Computed values

[PBEsol] Li3TaO4 in C2/m (remark: without LO-TO splitting): maximum zone-center phonon frequency (no LO-TO splitting) = 746 1/cm
[r2SCAN] Ag2B2SeS3 in P1: avg. distance from Se to its 2 NNs = 2.079 Å